First-principles data

* a C vacancy near the interface of SiO2 on the polar faces of 4H-SiC (model 3), 5.8 Å into the 4H-SiC from interface 2, the C face, (000-1), of 4H-SiC against SiO2, at a site bonded to 4 Si: hybrid DFT (HSE06) (remark: one site in one model; this method missed its lab check) isotropic part of the 29Si hyperfine tensor at the atom with the largest spin, charge state -1 -366.2 MHz
* OH on Se's site in free-standing monolayer SnSe (puckered): rev-vdW-DF2 (remark: such values missed their lab check) ε(+/-) − E_v 0.73 eV, E_c − ε(+/-) 0.28 eV, CTL (+1/-1) w.r.t. vacuum -3.80 eV